## BaNi2In9 (P6/mmm)
r²SCAN results
unscreened intraband plasma energy: 3.99 eV
minimum unscreened plasma energy over polarizations: 3.91 eV
lowest-energy plasmon: 11.38 eV
quasi-static Q_LSPR (−ε1/ε2) at 633 nm: 0.55
αs (opaque sample): 30 %
daylight transmittance of a 10 nm film: 18 %

## Nb5Pt (Cmmm)
r²SCAN results
unscreened intraband plasma energy: 4.40 eV
minimum unscreened plasma energy over polarizations: 4.07 eV
lowest-energy plasmon: 14.19 eV
quasi-static Q_LSPR (−ε1/ε2) at 633 nm: 0.36
αs (opaque sample): 31 %
daylight transmittance of a 10 nm film: 14 %

## Ti2CrCu (P4/mmm)
r²SCAN results
unscreened intraband plasma energy: 4.40 eV
lowest-energy plasmon: 15.13 eV
αs (opaque sample): 46 %
daylight transmittance of a 10 nm film: 23 %
hyperbolic bandwidth: 0.00 eV
avg. Im ε_inter for λ from 800 to 2500 nm: 23

## Y3MgRh8 (R3m)
r²SCAN results
unscreened intraband plasma energy: 3.89 eV
minimum unscreened plasma energy over polarizations: 3.70 eV
lowest-energy plasmon: 9.75 eV
quasi-static Q_LSPR (−ε1/ε2) at 633 nm: 0.54
αs (opaque sample): 32 %
daylight transmittance of a 10 nm film: 20 %

## PtZn2 (Immm)
r²SCAN results
unscreened intraband plasma energy: 8.00 eV
minimum unscreened plasma energy over polarizations: 6.53 eV
lowest-energy plasmon: 15.58 eV
quasi-static Q_LSPR (−ε1/ε2) at 633 nm: 0.96
αs (opaque sample): 31 %
daylight transmittance of a 10 nm film: 40 %

## Ag3ZnGa2 (Pmmn)
r²SCAN results
unscreened intraband plasma energy: 7.00 eV
minimum unscreened plasma energy over polarizations: 6.66 eV
lowest-energy plasmon: 10.45 eV
quasi-static Q_LSPR (−ε1/ε2) at 633 nm: 1.1
αs (opaque sample): 21 %
daylight transmittance of a 10 nm film: 19 %

## UAu2Sn (I4/mmm)
r²SCAN results
unscreened intraband plasma energy: 3.83 eV
minimum unscreened plasma energy over polarizations: 3.42 eV
lowest-energy plasmon: 13.34 eV
quasi-static Q_LSPR (−ε1/ε2) at 633 nm: 0.61
αs (opaque sample): 36 %
daylight transmittance of a 10 nm film: 26 %

## Ba3InBi (C2/m)
r²SCAN+rVV10 results
unscreened intraband plasma energy: 1.64 eV
minimum unscreened plasma energy over polarizations: 1.46 eV
lowest-energy plasmon: 9.04 eV
αs (opaque sample): 58 %
daylight transmittance of a 10 nm film: 39 %
hyperbolic bandwidth: 0.00 eV

## La3AgGa2 (P4/mmm)
r²SCAN results
unscreened intraband plasma energy: 3.35 eV
minimum unscreened plasma energy over polarizations: 3.05 eV
lowest-energy plasmon: 11.11 eV
quasi-static Q_LSPR (−ε1/ε2) at 633 nm: 0.30
αs (opaque sample): 38 %
daylight transmittance of a 10 nm film: 23 %

## Ni4PdAlP (P4/mmm)
r²SCAN results
unscreened intraband plasma energy: 3.15 eV
minimum unscreened plasma energy over polarizations: 2.94 eV
lowest-energy plasmon: 18.30 eV
quasi-static Q_LSPR (−ε1/ε2) at 633 nm: 0.37
αs (opaque sample): 38 %
daylight transmittance of a 10 nm film: 22 %

## cobalt distannide (Fm-3m)
r²SCAN results
unscreened intraband plasma energy: 5.32 eV
lowest-energy plasmon: 15.47 eV
αs (opaque sample): 46 %
daylight transmittance of a 10 nm film: 19 %
avg. Im ε_inter for λ from 800 to 2500 nm: 14

## Mg2Cu (Fddd)
r²SCAN results
unscreened intraband plasma energy: 5.77 eV
minimum unscreened plasma energy over polarizations: 5.22 eV
lowest-energy plasmon: 11.33 eV
quasi-static Q_LSPR (−ε1/ε2) at 633 nm: 2.3
αs (opaque sample): 16 %
daylight transmittance of a 10 nm film: 26 %